DFT results

Formula & Space group & System & Theory & Remark & Result \\
\hline
α-cristobalite SiO2(101) with single silanols (one OH per surface Si) at 4.9 per nm² & - & reaction O-H* + O-HfCl3* → (O)2HfCl2* + HCl (later ligand exchange; following O-H* + HfCl4 → O-HfCl3* + HCl; the grafted Hf is bonded to one O and one OH of the surface), 1.63 nm² supercell & ωB97M-V//r²SCAN+rVV10 & not checked against measurements & reaction energy (to the separated products) 0.76 eV; reaction energy (to the adsorbed products, before desorption) 0.54 eV; desorption energy of the gaseous product 0.22 eV \\
amorphous In-Ga-Zn-O (In:Ga:Zn = 5:1:6) & - & Zn atom (neighbours O at 1.98, 2.03, 2.08, 2.15 and 2.49 Å; nearest metal Zn at 2.91 Å; 3.92 Å from the defect) at an O vacancy (charge +1; the missing O was bonded to 1 In, 1 Ga and 2 Zn; nearest metals Ga at 1.6 Å, In at 2.1 Å, Zn at 2.2 Å, Zn at 2.9 Å and Zn at 2.9 Å) & LAK on r²SCAN geometries & not checked against measurements; a learned potential made the glass; it may ionize in a larger cell; the isotropic part lacks core polarization; this form is never the stable one in HSE06 & isotropic ⁶⁷Zn hyperfine coupling 14.9 MHz; principal ⁶⁷Zn hyperfine value (smallest in size) 13.6 MHz; principal ⁶⁷Zn hyperfine value (middle in size) 14.2 MHz; principal ⁶⁷Zn hyperfine value (largest in size) 16.7 MHz \\
indium gallium oxide (amorphous, 1 In per 2 Ga) & - & O atom (bonded to 1 In and 2 Ga; 2.71 Å from the defect) at an O vacancy holding one H (charge +1; as H on metal; the missing O was bonded to 4 Ga; nearest metals Ga at 1.8 Å, Ga at 2.0 Å, Ga at 2.2 Å, Ga at 2.2 Å and Ga at 3.3 Å) & HSE06 on r²SCAN geometries & such values missed their lab check; a learned potential made the glass & quadrupole coupling C_Q of ¹⁷O 5.07 MHz \\
Cu2O(100) slab with 5.6 bridge-bonded OH per nm² (native Cu oxide model) & - & reaction O-H* + HfI4 → O-HfI3* + HI, supercell area 1.43 nm², p_gas = 10 Pa & transition-state theory on rev-vdW-DF2//r²SCAN+rVV10 & this method missed its lab check on sticking probabilities; includes a rearrangement of the surface; with estimated vibrations & log10 of the rate constant of the reaction from the adsorbed state in s⁻¹ (250 °C) 2.6 \\
SiO2/Si(001) stack (structure 2) & - & Si atom (bonded to 4 O at 1.62 to 1.65 Å; 3.9 Å from the defect's centre; 2.3 Å into the amorphous SiO2 from the interface) at interstitial H (charge +1; 5.4 Å into the amorphous SiO2 from the interface) in a stack & HSE06 ΔSCF & atoms' shifts narrowly missed their lab check; one small model of the interface; the frozen core made Si's shifts 12% too large in test molecules; includes this model's interface dipole & core-level Si 2p binding-energy shift (relative to the mean line inside the Si without the defect) 5.03 eV \\
amorphous InGaZnO4 cooled from the melt at 270 K/ps & - & O atom (bonded to 2 Ga and 2 Zn; 2.70 Å from the defect) at an O vacancy (charge +2; the missing O was bonded to 1 In, 1 Ga and 2 Zn; nearest metals Ga at 2.2 Å, In at 2.4 Å, Zn at 2.7 Å, Zn at 2.9 Å and Ga at 3.3 Å) & LAK on r²SCAN geometries & such values missed their lab check; a learned potential made the glass & quadrupole coupling C_Q of ¹⁷O 2.23 MHz \\
B1 magnesia & - & substitutional germanium on the magnesium site (GeMg), charge state +2 & r2SCAN & such values missed their lab check, which had only other elements; the frozen core may make Mg's shifts 10 to 20% too large & initial-state Mg 2p binding-energy shift from the perfect crystal (mean over 9 atoms 3.0 Å from the defect's centre) 0.81 eV; initial-state Mg 2p binding-energy shift from the perfect crystal (mean over 2 atoms 4.3 Å from the defect's centre) 0.83 eV \\
V_GaH_2 near the interface of amorphous Al2O3 on amorphous InGa3Zn2O8 & - & depth in a-InGa3Zn2O8 = 2.2 Å, relative to interface 1 & HSE06 & one site in one model; the glass itself may hold the carrier; includes a wider rearrangement of the stack; this method missed its lab check & transition level above valence band of amorphous InGa3Zn2O8 (+3/+2) 0.77 eV \\
bare monoclinic ZrO2(-111) & - & surface O atom (bonded to O and 3 Zr; 2.4 Å below the adsorbate-free surface's top heavy atom) beside reacted XeF2 (split into Xe (on Zr) and 2 × F (on Zr)), coverage 0.75 per nm² & r²SCAN+rVV10 & other products may be lower & bond length O-O 1.46 Å; shortest bond length O-Zr 2.19 Å; longest bond length O-Zr 2.64 Å \\
zinc-blende GeSi & - & lithium at an interstitial site (Li_i), ordered host, defect in charge state +1, excluding free-carrier scattering & PBEsol (partly with r²SCAN force constants) + T-matrix and Boltzmann transport & the same calculation in r2SCAN missed its lab check on dopants that give free carriers; the real, disordered material conducts heat much less well & threshold defect concentration (lowering the lattice thermal conductivity at 300 K by 10%) 5.3e+19 cm⁻³ \\
isolated neutral Na–As atom pair & - & vs. Ecm, classical scattering on the repulsive part of V(r), lowest state found & scalar-relativistic Hartree-Fock & not checked against measurements & momentum-transfer cross section (at 100 eV) 2.94 Å²; momentum-transfer cross section (at 300 eV) 1.73 Å²; momentum-transfer cross section (at 1000 eV) 0.840 Å²; momentum-transfer cross section (at 3000 eV) 0.381 Å² \\
H2O* → OH* + H* on Mo(110) already carrying 6.2 × 10¹⁴ Br adatoms/cm² & - & supercell area of 1.12 nm² & RPBE//rev-vdW-DF2 & any barrier to entering the layer is left out & energy of the transition state relative to the gas-phase reactant 0.54 eV \\
the reaction CHCHCHCHC* → CCHCHCHC* + H* on Ru(10-15) & - & - & harmonic transition-state theory on optB88-vdW//rev-vdW-DF2 & the same calculation in rev-vdW-DF2 missed its lab check on barriers & log10 of the backward rate constant in s⁻¹ (300 °C, per site at unit coverages) 5.8 \\
the gas-phase reaction TaH3Cp2 → TaH2Cp2 + H & - & - & rev-vdW-DF2//PBE0-D3(BJ) & not checked against measurements & reaction enthalpy at 298 K 275.8 kJ/mol \\
the reaction Mo(HI)(NH)I2* → Mo(NH)I2* + HI* on Mo/N-terminated β-Mo2N(001) & - & - & harmonic transition-state theory on optB88-vdW//rev-vdW-DF2 & the same calculation in rev-vdW-DF2 missed its lab check on barriers; a bond is so stretched that an adsorbate may be little more than its pieces; the program warned about an electronic state; the path may not begin at the reactant's pose; only an estimate, as no saddle converged & log10 of the forward rate constant in s⁻¹ (200 °C) 11.0; log10 of the forward rate constant in s⁻¹ (300 °C) 11.3; log10 of the forward rate constant in s⁻¹ (400 °C) 11.5 \\
elementary step Al(CH3CH(CH2)CH3)Cl2* → CH3CH(CH2)CH3* + AlCl2* on Al3Ti(110) with Al termination & - & - & RPBE//rev-vdW-DF2 & the saddle has no imaginary mode on a rigid slab & activation barrier from the adsorbed reactant 0.52 eV; energy of the transition state relative to the gas-phase reactant -0.24 eV \\
diamond cubic Si & Fd-3m & Mo on Si's site, neutral, 2 unpaired electrons & PBEsol & from a small supercell, whose images affect the defect strongly & on-site force constant of Mo (in any direction) 13.5 eV/Å² \\
product complex of the gas-phase reaction Ru(dmpd)2 + Si(NH2)4 → Ru(NHSi(NH2)3)(dmpd) + Hdmpd & - & singlet; second reactant: a molecular model of an amino group; surface modeled: silicon nitride; Hdmpd: 2,4-dimethyl-1,3-pentadiene, dmpd: 2,4-dimethylpentadienyl & r²SCAN-D4//ωB97X-D3(BJ) & not checked against measurements & enthalpy at 298 K relative to the separated reactants 54.1 kJ/mol \\
pentamolybdenum trisilicide & I4/mcm, no. 140 & vacancy on the molybdenum sublattice (VMo) & r²SCAN + transition-state theory with r²SCAN vibrations & this method missed its lab check on diffusion in compounds; a lower path may exist & log10 of the defect's own diffusion coefficient in cm²/s at 300 °C (in the basal plane) -39.3 \\
3C-silicon carbide & - & substitutional tantalum on the carbon site (TaC), q = +3, Ta displaced from the lattice site on relaxation, similar to a vacancy–interstitial complex & r2SCAN & - & displacement of Ta from the lattice site 1.38 Å \\
(001)-oriented ferroelectric BaTiO3 film (P4mm) sandwiched between short-circuited TiC(001) electrodes & - & 16 cation planes thick, ending in TiO2 below and BaO above, rock-salt TiC strained to fit the film, abrupt single-domain model, polarized away from the top interface & PBEsol on r²SCAN+rVV10 geometries & not checked against measurements; the electrode is strained by up to 8.2%; sensitive to the k-mesh; carriers spilled into the film in r2SCAN+rVV10, so barriers and fields reflect a pinned band edge, not the interface & out-of-plane electric field in the film (negative if it opposes the polarization) 0.0 MV/cm \\
isolated neutral Mg–Sn atom pair & - & lowest-lying electronic state obtained & scalar-relativistic r²SCAN & - & highest occupied orbital energy (0.2 Å apart) -2.83 eV; highest occupied orbital energy (0.25 Å apart) -3.30 eV; highest occupied orbital energy (0.3 Å apart) -4.55 eV; highest occupied orbital energy (0.35 Å apart) -6.72 eV; highest occupied orbital energy (0.4 Å apart) -6.57 eV; highest occupied orbital energy (0.45 Å apart) -6.00 eV \\
aluminum nitride & P6_3mc, no. 186 & ordered Ga-for-Al substitution (1 per 4 Al sites), wurtzite-derived Al3GaN4 cell in P3m1, no net charge, (0001) planes fully occupied by gallium, shear loading along [-12-10] on (10-10), relaxed so that only the applied shear stress remains & r2SCAN & not checked against measurements; earlier instabilities weren't tested & ideal shear strength (first peak of the true stress) 20.3 GPa; engineering shear strain at the peak stress 24.5 %; change in the ideal shear strength from the pure host's 2.1 % \\
O2_i molecule in a-In-Ga-Zn-O at an In:Ga:Zn atomic ratio of 1:1:4 & - & at a site next to a void, relaxing in charge state 0 to triplet O2 with one O–Zn bond of 2.48 Å and the other O not bonded to any metal & HSE06 & a learned potential made the glass; not checked against measurements, and a related check on crystals missed; one site in one model & effective correlation energy U 0.19 eV \\
sapphire (aluminium oxide) & - & defect pair of substitutional silicon on the aluminum site and substitutional germanium on the aluminum site (SiAl–GeAl), charge -2, atom: Si with 3 O at 1.63 Å and 1 Ge at 2.21 Å, part of the defect & r2SCAN & - & Bader charge of Si (ground state) 2.54 e \\
silicon nitride & - & knocked-on silicon atom, β-Si3N4 prototype, PKA CN = 4 (N), N = 182 atoms, T = 0 K, v0 at ≈3° to [-1010] and 55° to a PKA→neighbor bond, impact parameter b = 0.9 Å for N 3.2 Å downrange, E_PKA = 74 eV, single run & r²SCAN molecular dynamics & - & kinetic energy of the struck atom (at 413.92 fs) 0.01 eV \\
isolated sodium atom on a free-standing hexagonal BN monolayer with a quadruple vacancy, formed by removing one B atom and the three atoms bonded to it & - & - & r²SCAN+rVV10 & not checked against measurements & barrier to pass through the sheet from where it lands 0.48 eV \\
gaseous GeH3Me & - & name: methylgermane & r²SCAN-D4//ωB97X-D3(BJ) & not checked against measurements & vertical ionization energy 11.06 eV; adiabatic ionization energy (the cation is in loosely held pieces) 9.63 eV \\
clean (110) surface of tungsten & - & bis(tert-butylimido)bis(dimethylamido)molybdenum adsorbed on a full inhibitor layer of butanethiol (bound by BuSH → C4H9* + S* + ½ H2; 2.7 per nm²), less one molecule per cell,, surface cell area 1.48 nm² & transition-state theory on rev-vdW-DF2//r²SCAN+rVV10 & not checked against measurements; with estimated vibrations & Arrhenius activation energy of molecular desorption (250 °C) 0.79 eV; log10 of the rate constant of molecular desorption in s⁻¹ (150 °C) 10.3; log10 of the rate constant of molecular desorption in s⁻¹ (250 °C) 12.1 \\
amorphous In-Ga-Zn oxide (In:Ga:Zn = 2:1:1) & - & In atom (bonded to 6 O at 2.13 to 2.65 Å), defect-free, quenched sample 6 & LAK on r²SCAN geometries & such values missed their lab check, which had only other elements; a learned potential made the glass & quadrupole coupling C_Q of ¹¹⁵In -128 MHz \\
Al8Mo3 & C2/m & Al on Mo's site, the 2a Mo site, cell with β = 101° & RPBE + dilute-defect thermodynamics & not checked against measurements & effective formation energy at low temperature (stoichiometric crystal) 2.71 eV \\
SiCl3N(CH3)2(ads) → SiCl2N(CH3)2(ads) + Cl(ads) on CoSi2(110) with mixed Co/Si termination & - & - & harmonic transition-state theory on RPBE//rev-vdW-DF2 & - & log10 of the backward rate constant in s⁻¹ (300 °C, per site at unit coverages) 0.7; log10 of the reaction probability per collision from the gas (300 °C) -17.4 \\